Computed values

formula & space group & method & r2SCAN electronic dielectric constant \\
\hline
AgCuAl$_{2}$Te$_{4}$ & I$\bar{4}$, #82 & r2SCAN & 8.16 \\